{"formula": "ω-Zr", "sg": "P6/mmm", "case": "at 300 K", "xc": "r2SCAN meta-GGA", "median mean free path (MFP) of heat-conducting phonons [nm]": 29, "median speed of heat-carrying phonons [km s⁻¹]": 2.5, "median τph (heat carriers) [ps]": 11}